We ran r2SCAN + T-matrix and Boltzmann transport on a Cu interstitial in AlSb (charge +1, defect conc. 1E20 cm-3, w/o free-carrier scattering) (remark: this method missed its lab check on dopants that give free carriers; the defect's scattering is probably a little low) and found that its mean inverse phonon lifetime at 0.5 THz from defect-induced force-constant changes alone is 0.0094 ns⁻¹, its mean inverse phonon lifetime at 1 THz from defect-induced force-constant changes alone is 0.25 ns⁻¹, its mean inverse phonon lifetime at 1.5 THz from defect-induced force-constant changes alone is 6.1 ns⁻¹, its mean inverse phonon lifetime at 2 THz from defect-induced force-constant changes alone is 25 ns⁻¹ and its mean inverse phonon lifetime at 3 THz from defect-induced force-constant changes alone is 34 ns⁻¹.